HSE06 run on BeSiN2 in Pbam finished: N_v*K* (electrons, HSE06) = 2, HSE06 conduction-band effective mass in the light-mass direction = 0.38 mₑ, HSE06 electron effective mass along the heaviest direction = 0.61 mₑ, smallest HSE06 direct gap between the first and second conduction bands near the band edge = 1.34 eV, assured Fermi surface complexity factor for electrons from HSE06 = 2, assured m*_DOS,e (HSE06) = 0.79 mₑ
r2SCAN run on Ba2BiScO6 in Fm-3m finished: total magnetic moment per atom = 0.00 Bohr magnetons per atom